* AgCu<sub>2</sub>PS<sub>4</sub> (space group Pmn2<sub>1</sub>), -0.8% isotropic strain within the (001) plane: r2SCAN meta-GGA static dielectric constant 9.5